Calculated properties

formula; symmetry; theory; unit-cell parameter a [Å]; c [Å]; mass per unit volume [g cm⁻³]
AuAgF6 (gold silver fluoride); P312; r²SCAN; 5.134; 5.143; 5.924